Formula; System; Method; Remark; Result
a 3-atom Al cluster on bare NiAl(110); lowest form found, unreacted with the surface; r²SCAN+rVV10; this method missed its lab check; "binding energy per atom against isolated adatoms (positive if bound) 0.24 eV; energy to detach one atom as an isolated adatom 0.36 eV; energy per atom relative to the bulk metal 0.03 eV; binding energy per atom against free atoms (positive if bound) 3.71 eV"
2-atom Ag cluster on θ-TaN(0001) terminated by one monolayer of NH in the next N positions; lowest form found, unreacted with the surface; RPBE; "the same calculation in r2SCAN+rVV10 missed its lab check; an idealized termination"; "binding energy per atom against isolated adatoms (positive if bound) 0.65 eV; energy to detach one atom as an isolated adatom 1.30 eV; energy per atom relative to the bulk metal 1.19 eV; binding energy per atom against free atoms (positive if bound) 0.82 eV"
Sn3 cluster adsorbed on graphene; lowest form found, unreacted with the surface; r²SCAN+rVV10; this method missed its lab check; "binding energy per atom against isolated adatoms (positive if bound) 1.58 eV; energy to detach one atom as an isolated adatom 2.71 eV; binding energy per atom against free atoms (positive if bound) 2.04 eV"
cluster of 2 Bi atoms on the 2×1-reconstructed Si(100) surface with one H adsorbed on each dimer atom; lowest form found, unreacted with the surface; GGA-PBEsol; "the same calculation in r2SCAN+rVV10 missed its lab check; rests on an intact structure that is metastable against reacting with the surface"; "binding energy per atom against isolated adatoms (positive if bound) 1.23 eV; energy to detach one atom as an isolated adatom 2.45 eV"
In_4 on single-layer WSe2; lowest form found, unreacted with the surface; HSE06+D3(BJ)//r²SCAN+rVV10; the same calculation in r2SCAN+rVV10 missed its lab check; "binding energy per atom against isolated adatoms (positive if bound) 0.70 eV; binding energy per atom against free atoms (positive if bound) 1.80 eV; energy to split into adsorbed clusters of 2 and 2 atoms 1.53 eV"
Mo cluster with 5 atoms on Ru(0001); lowest form found, unreacted with the surface; r²SCAN+rVV10; this method missed its lab check; "binding energy per atom against isolated adatoms (positive if bound) 0.05 eV; energy to detach one atom as an isolated adatom 0.29 eV; energy per atom relative to the bulk metal 0.88 eV; binding energy per atom against free atoms (positive if bound) 5.10 eV; energy to split into adsorbed clusters of 3 and 2 atoms 0.52 eV"
a 3-atom Rh cluster on β-Si3N4(0001) with 6.0 Si-H and 6.0 NH per nm²; lowest form found, including any reaction with the surface; r²SCAN+rVV10; "this method missed its lab check; it reacts with the surface, and a lower structure may well be missing"; "binding energy per atom against isolated adatoms (positive if bound) 0.94 eV; energy per atom relative to the bulk metal 1.80 eV; binding energy per atom against free atoms (positive if bound) 3.99 eV"
In_2 on low-temperature (α) cristobalite SiO2(101), 4.9 F·nm⁻²; lowest form found, unreacted with the surface; rev-vdW-DF2; the same calculation in r2SCAN+rVV10 missed its lab check; "binding energy per atom against isolated adatoms (positive if bound) 0.55 eV; energy to detach one atom as an isolated adatom 1.11 eV; binding energy per atom against free atoms (positive if bound) 0.83 eV"